DFT results

Formula  Space group  System  Functional  Minimum Cl-Ti distance [Å]  Minimum Cl-C distance [Å]  Minimum Cl-N distance [Å]  d(Cl–V_N) with the vacancy at the nearest ideal N site [Å]
Ti₂CN  I4₁/amd  one Cl atom captured by the N monovacancy, Cl adjacent to 6 Ti, 8 C, 4 N  r2SCAN meta-GGA  2.37  3.02  3.03  0.00